crystal	symmetry	experiment	method	crystallographic density Dx [g cm⁻³]	formation energy with respect to competing phases [meV atom⁻¹]	E_coh per atom [eV atom⁻¹]
rhombohedral ScInSe2 (scandium indium selenide)	R-3m, No. 166	-	r2SCAN+rVV10	5.27	36	4.43
cubic RhSbSe	P213, No. 198	density 8.56 g/cm³ (pyrite type, 298 K, ordered, X-ray density)	r2SCAN+rVV10	8.46	-133	4.42
CsLiBe2I3BrCl2	P1	-	r2SCAN+rVV10	3.74	18	3.28
MgSnAsP	I212121	-	r²SCAN	3.93	3	3.22